DFT results

crystal; space group; theory; result
lithium nickel ruthenium oxide (Li3Ni2RuO6); C2/m; r2SCAN+U; "electron density-of-states effective mass 5.9 m_e; effective density of states in the conduction band at 300 K 3.6e+20 cm^-3; gap to the next-higher conduction band in the same spin channel 0.41 eV; hole effective mass 2.2 m_e; hole DOS effective mass 5.2 m_e; effective DOS Nv (T = 300 K) 3e+20 cm^-3"
Cs3Cd(NO3)I4; Pnma; r2SCAN+rVV10; "electron density-of-states effective mass 6.0 m_e; effective density of states in the conduction band at 300 K 3.6e+20 cm^-3; energy offset of the second conduction band from the first 0.00 eV; hole effective mass 3.2 m_e; hole DOS effective mass 2.9 m_e; effective DOS Nv (T = 300 K) 1.2e+20 cm^-3"
KZn(CO3)F; P-6c2; DFT-r2SCAN; "electron density-of-states effective mass 0.59 m_e; effective density of states in the conduction band at 300 K 1.1e+19 cm^-3; energy offset of the second conduction band from the first 1.09 eV; hole effective mass 2.8 m_e; hole DOS effective mass 6.8 m_e; effective DOS Nv (T = 300 K) 4.4e+20 cm^-3"
KAlSi3O8; P-1; DFT-r2SCAN; "electron density-of-states effective mass 0.51 m_e; effective density of states in the conduction band at 300 K 9e+18 cm^-3; energy offset of the second conduction band from the first 2.49 eV; hole effective mass 8.5 m_e; hole DOS effective mass 12 m_e; effective DOS Nv (T = 300 K) 9.8e+20 cm^-3"
Ba5Sb2AsO; Cmc21; r2SCAN+rVV10; "electron density-of-states effective mass 5.4 m_e; effective density of states in the conduction band at 300 K 3.2e+20 cm^-3; gap to the next-higher conduction band in the same spin channel 0.00 eV; hole effective mass 1.3 m_e; hole DOS effective mass 2.4 m_e; effective DOS Nv (T = 300 K) 9.3e+19 cm^-3"
FeF2·2H2O; C2/m; r2SCAN+U+rVV10; "electron density-of-states effective mass 0.64 m_e; effective density of states in the conduction band at 300 K 1.3e+19 cm^-3; gap to the next-higher conduction band in the same spin channel 0.23 eV; hole effective mass 20 m_e; hole DOS effective mass 18 m_e; effective DOS Nv (T = 300 K) 2e+21 cm^-3"
C17H12FN3OS2; P-1; r2SCAN+rVV10; "electron density-of-states effective mass 11 m_e; effective density of states in the conduction band at 300 K 8.6e+20 cm^-3; energy offset of the second conduction band from the first 0.08 eV; hole effective mass 10 m_e; hole DOS effective mass 10 m_e; effective DOS Nv (T = 300 K) 8.2e+20 cm^-3"
NbSeCl; R3m; r2SCAN+rVV10; "electron density-of-states effective mass 2.5 m_e; effective density of states in the conduction band at 300 K 1e+20 cm^-3; energy offset of the second conduction band from the first 0.50 eV; hole effective mass 1.2 m_e; hole DOS effective mass 1.2 m_e; effective DOS Nv (T = 300 K) 3.2e+19 cm^-3"
MgSnN2; Pna21; DFT-r2SCAN; "electron density-of-states effective mass 0.19 m_e; effective density of states in the conduction band at 300 K 2e+18 cm^-3; energy offset of the second conduction band from the first 2.45 eV; hole effective mass 1.1 m_e; hole DOS effective mass 1.6 m_e; effective DOS Nv (T = 300 K) 5.3e+19 cm^-3"
magnesium gallium aluminum sulfide (MgGaAlS4); Imma; DFT-r2SCAN; "electron density-of-states effective mass 0.20 m_e; effective density of states in the conduction band at 300 K 2.2e+18 cm^-3; energy offset of the second conduction band from the first 0.43 eV; hole effective mass 0.71 m_e; hole DOS effective mass 2.0 m_e; effective DOS Nv (T = 300 K) 6.9e+19 cm^-3"
C15H16N2O6; P21; r2SCAN+rVV10; "electron density-of-states effective mass 8.4 m_e; effective density of states in the conduction band at 300 K 6.1e+20 cm^-3; energy offset of the second conduction band from the first 0.00 eV; hole effective mass 25 m_e; hole DOS effective mass 17 m_e; effective DOS Nv (T = 300 K) 1.7e+21 cm^-3"
Rb3GaBi2 intermetallic; Ibam; r2SCAN+rVV10; "electron density-of-states effective mass 0.079 m_e; effective density of states in the conduction band at 300 K 5.6e+17 cm^-3; energy offset of the second conduction band from the first 0.87 eV; hole effective mass 1.3 m_e; hole DOS effective mass 3.7 m_e; effective DOS Nv (T = 300 K) 1.8e+20 cm^-3"
VO4Se; P21/c; r2SCAN+U; "electron density-of-states effective mass 2.9 m_e; effective density of states in the conduction band at 300 K 1.2e+20 cm^-3; gap to the next-higher conduction band in the same spin channel 0.00 eV; energy separation to the opposite-spin conduction band minimum 0.72 eV; hole effective mass 7.0 m_e; hole DOS effective mass 6.0 m_e"
RbCsH2Cl4; I422; r2SCAN+rVV10; "electron density-of-states effective mass 0.44 m_e; effective density of states in the conduction band at 300 K 7.4e+18 cm^-3; energy offset of the second conduction band from the first 0.86 eV; hole effective mass 2.3 m_e; hole DOS effective mass 7.3 m_e; effective DOS Nv (T = 300 K) 4.9e+20 cm^-3"
sodium cobalt oxide (Na3Co5O10); Cm; r2SCAN+U; "electron density-of-states effective mass 16 m_e; effective density of states in the conduction band at 300 K 1.7e+21 cm^-3; gap to the next-higher conduction band in the same spin channel 0.00 eV; hole effective mass 9.4 m_e; hole DOS effective mass 12 m_e; effective DOS Nv (T = 300 K) 1e+21 cm^-3"
bismuth indium sulfide (Bi3InS6); R3m; r2SCAN+rVV10; "electron density-of-states effective mass 0.43 m_e; effective density of states in the conduction band at 300 K 7e+18 cm^-3; energy offset of the second conduction band from the first 0.19 eV; hole effective mass 1.0 m_e; hole DOS effective mass 1.1 m_e; effective DOS Nv (T = 300 K) 2.7e+19 cm^-3"